1. Mg3IrGa3Ge2 [P-62m], (10-10) surface, 17.7 Å film: GGA-PBEsol work function 3.95 eV
2. Ag2IrCu21 [P2/m]: HSE formation energy 0.05 eV/atom
3. ScPtAg [P4/nmm], (001) surface, 8.7 Å film: DFT-LDA work function 4.97 eV
4. Pd5CuIn4 [P4/mmm], (1 1 0) surface, 4.5 Å film: HSE theoretical band gap 0.00 eV
5. ordered PtSe1.4Te0.6 [P3m1], neutral Pt vacancy (site 1 of 5), 45-atom cell: r²SCAN+D3(BJ) mean outward shift of the defect site's first shell of neighbours 0.025 Å, largest shift of a host atom 0.171 Å
6. MgNi2IrO6 [R3], neutral Ar at an interstitial site, 40-atom cell, from the pure elements: r²SCAN (remark: doubtful) formation energy 7.86 eV
7. LaPdGa5 [P4/mmm], Ce on the La site, 1 in 4: SOGGA density of states within about 0.4 eV of the Fermi level 0.543 states/eV per atom
8. Nb3CoC4 [Pm-3m]: r²SCAN density of states within about 0.4 eV of the Fermi level 0.348 states/eV per atom, spin polarisation near the Fermi level 10.89 %, shear modulus (Hill average) 181.4 GPa, Young's modulus (Hill average) 451.3 GPa, largest spin moment on one atom 1.276 μB, Poisson's ratio (Hill average) 0.244